DFT-r2SCAN predicts that MnFe$_3$Ge$_6$ (manganese iron germanide) [P-4c2, No. 116] has a maximum on-site magnetic moment of 2.62 μB, a J$_s$ of 0.06 T and an unsigned degree of spin polarisation at E$_F$ of 47 %.
DFT-r2SCAN predicts that Fe2Ni3Pt3 [Im-3m] has a maximum on-site magnetic moment of 3.39 μB, a J$_s$ of 1.15 T, an unsigned degree of spin polarisation at E$_F$ of 49 % and an energy gain of the FM state over the most stable alternative spin configuration of 79 meV per magnetic atom.
r²SCAN+U gives V$_2$TiCrRbO$_8$ [Cm, No. 8] a maximum on-site magnetic moment of 2.38 μB, a J$_s$ of 0.00 T and an energy gain of the FM state over the most stable alternative spin configuration of -1 meV per magnetic atom.
r²SCAN+U gives CrTaO$_4$ (chromium(III) tantalate) [Cmmm, No. 65] a maximum on-site magnetic moment of 2.45 μB, a J$_s$ of 0.00 T and an energy gain of the FM state over the most stable alternative spin configuration of -6 meV per magnetic atom.
DFT-r2SCAN gives Ti3O5 [C2/m] a maximum on-site magnetic moment of 0.57 μB, a J$_s$ of 0.25 T, an unsigned degree of spin polarisation at E$_F$ of 100 % and an energy gain of the FM state over the most stable alternative spin configuration of 6 meV per magnetic atom.
DFT-r2SCAN predicts that NbV$_2$O$_3$ (niobium vanadium oxide) [P4/mmm, No. 123] has a maximum on-site magnetic moment of 1.11 μB, a J$_s$ of 0.00 T, an unsigned degree of spin polarisation at E$_F$ of 0.00 % and an energy gain of the FM state over the most stable alternative spin configuration of -44 meV per magnetic atom.
DFT-r2SCAN gives La3Ga2AlCr2O12 [P1] a maximum on-site magnetic moment of 2.35 μB, a J$_s$ of 0.00 T and an energy gain of the FM state over the most stable alternative spin configuration of -1 meV per magnetic atom.
r²SCAN+U predicts that LiZnCrP$_2$O$_8$ [P3, No. 143] (remark: the magnetic order is undecided) has a maximum on-site magnetic moment of 2.44 μB, a J$_s$ of 0.24 T and an energy gain of the FM state over the most stable alternative spin configuration of 0.0 meV per magnetic atom.
r²SCAN+U predicts that MnNiBiTlO$_6$ [Pc, No. 7] has a maximum on-site magnetic moment of 2.73 μB, a J$_s$ of 0.52 T and an energy gain of the FM state over the most stable alternative spin configuration of 17 meV per magnetic atom.
r²SCAN+U predicts that Sr7Mn4O15 [I4/mmm] has a maximum on-site magnetic moment of 2.53 μB and an energy gain of the FM state over the most stable alternative spin configuration of -64 meV per magnetic atom.
DFT-r2SCAN gives the Ti-Pt-Ga compound TiPtGa [P6$_3$/mmc, No. 194] a maximum on-site magnetic moment of 0.45 μB, a J$_s$ of 0.00 T, an unsigned degree of spin polarisation at E$_F$ of 0.00 % and an energy gain of the FM state over the most stable alternative spin configuration of -5.2 meV per magnetic atom.
r²SCAN+U gives monoclinic CuO [C2/c] a maximum on-site magnetic moment of 0.64 μB, a J$_s$ of 0.00 T and an energy gain of the FM state over the most stable alternative spin configuration of -35 meV per magnetic atom. Experiment gives CuO (C2/c) an ordered moment of 0.65 μB (for Cu).
DFT-r2SCAN predicts that Mg$_2$RuIrO$_6$ (magnesium ruthenium iridium oxide) [R3, No. 146] has a maximum on-site magnetic moment of 1.30 μB, a J$_s$ of 0.00 T and an energy gain of the FM state over the most stable alternative spin configuration of -9 meV per magnetic atom.
r²SCAN+rVV10 predicts that the Sm-Bi compound Sm$_8$Bi [I4/mmm, No. 139] (remark: 4f moments left out; the magnetic order is undecided) has a maximum on-site magnetic moment of 0.26 μB, a J$_s$ of 0.02 T and an unsigned degree of spin polarisation at E$_F$ of 4 %.
r²SCAN+U gives MnVO$_4$ (manganese vanadium oxide) [C2/m, No. 12] a maximum on-site magnetic moment of 3.29 μB, a J$_s$ of 0.00 T and an energy gain of the FM state over the most stable alternative spin configuration of -3 meV per magnetic atom.
DFT-HSE06 gives CrWO4 [P-1] a maximum on-site magnetic moment of 2.40 μB, a J$_s$ of 0.00 T and an energy gain of the FM state over the most stable alternative spin configuration of -33 meV per magnetic atom.
DFT-r2SCAN predicts that Cr$_3$Al$_2$Ge$_4$ (chromium aluminum germanide) [Fdd2, No. 43] has a maximum on-site magnetic moment of 2.61 μB, a J$_s$ of 0.00 T and an unsigned degree of spin polarisation at E$_F$ of 0.00 %.
r²SCAN+U+rVV10 predicts that Fe$_2$O$_3$CF$_4$ [P2$_1$/c, No. 14] has a maximum on-site magnetic moment of 3.76 μB, a J$_s$ of 0.00 T and an energy gain of the FM state over the most stable alternative spin configuration of -261 meV per magnetic atom.
HSEsol gives CuTiO$_3$ (copper(II) titanate) [P-1, No. 2] a maximum on-site magnetic moment of 0.74 μB, a J$_s$ of 0.00 T and an energy gain of the FM state over the most stable alternative spin configuration of -4 meV per magnetic atom.
DFT-PBEsol predicts that NiMn$_5$N$_5$ (nickel manganese nitride) [P4/mmm, No. 123] has a maximum on-site magnetic moment of 2.67 μB, a J$_s$ of 0.00 T, an unsigned degree of spin polarisation at E$_F$ of 0.00 % and an energy gain of the FM state over the most stable alternative spin configuration of -43 meV per magnetic atom.
DFT-r2SCAN gives the Hf-Co compound Hf$_2$Co$_7$ [Fmmm, No. 69] a maximum on-site magnetic moment of 1.76 μB, a J$_s$ of 0.98 T, an unsigned degree of spin polarisation at E$_F$ of 57 % and an energy gain of the FM state over the most stable alternative spin configuration of 59 meV per magnetic atom.
r²SCAN+U predicts that Pt2VO6 [C2/m] (remark: the magnetic order is undecided) has a maximum on-site magnetic moment of 0.84 μB, a J$_s$ of 0.04 T and an energy gain of the FM state over the most stable alternative spin configuration of -12 meV per magnetic atom.
r²SCAN+rVV10 predicts that Gd$_2$CoIrB$_4$ (gadolinium cobalt iridium boride) [Pmn2$_1$, No. 31] has a maximum on-site magnetic moment of 6.99 μB and a J$_s$ of 0.00 T.
DFT-r2SCAN predicts that RuVO$_4$ (ruthenium vanadium oxide) [Cmmm, No. 65] has a maximum on-site magnetic moment of 0.96 μB, a J$_s$ of 0.17 T, an unsigned degree of spin polarisation at E$_F$ of 80 % and an energy gain of the FM state over the most stable alternative spin configuration of -38 meV per magnetic atom.
DFT-r2SCAN gives MgEuSr$_2$Si$_2$O$_8$ [P2$_1$/c, No. 14] (remark: the magnetic order is undecided) a maximum on-site magnetic moment of 6.71 μB, a J$_s$ of 0.46 T and an energy gain of the FM state over the most stable alternative spin configuration of 0.0 meV per magnetic atom.
DFT-r2SCAN predicts that Ti$_3$CrC$_4$ (titanium chromium carbide) [P6$_3$/mmc, No. 194] has a maximum on-site magnetic moment of 0.73 μB, a J$_s$ of 0.00 T, an unsigned degree of spin polarisation at E$_F$ of 0.00 % and an energy gain of the FM state over the most stable alternative spin configuration of -20.7 meV per magnetic atom.
r²SCAN+U predicts that Cd$_3$MnO$_4$ (cadmium manganese oxide) [I4/mmm, No. 139] has a maximum on-site magnetic moment of 4.26 μB, a J$_s$ of 0.00 T and an energy gain of the FM state over the most stable alternative spin configuration of -18.7 meV per magnetic atom.
DFT-r2SCAN predicts that FeSnSb (iron tin antimonide) [P4/mbm, No. 127] has a maximum on-site magnetic moment of 2.73 μB, a J$_s$ of 0.48 T, an unsigned degree of spin polarisation at E$_F$ of 17 % and an energy gain of the FM state over the most stable alternative spin configuration of 48 meV per magnetic atom.
r²SCANh predicts that Rb$_4$FeCrO$_8$ (rubidium iron chromium oxide) [P2$_1$/m, No. 11] (remark: the magnetic order is undecided) has a maximum on-site magnetic moment of 1.37 μB, a J$_s$ of 0.09 T and an energy gain of the FM state over the most stable alternative spin configuration of -1 meV per magnetic atom.
DFT-r2SCAN gives EuTa$_2$WS$_6$ (europium tantalum tungsten sulfide) [Amm2, No. 38] (remark: the magnetic order is undecided) a maximum on-site magnetic moment of 6.81 μB, a J$_s$ of 0.39 T and an energy gain of the FM state over the most stable alternative spin configuration of 0.0 meV per magnetic atom.
r²SCAN+U predicts that Cu$_2$NiO$_2$ (copper nickel oxide) [C2/c, No. 15] has a maximum on-site magnetic moment of 1.58 μB, a J$_s$ of 0.00 T and an energy gain of the FM state over the most stable alternative spin configuration of -2 meV per magnetic atom.
DFT-r2SCAN gives NbNi2Zn [Pmmn] a maximum on-site magnetic moment of 0.31 μB, a J$_s$ of 0.17 T, an unsigned degree of spin polarisation at E$_F$ of 9 % and an energy gain of the FM state over the most stable alternative spin configuration of 6 meV per magnetic atom.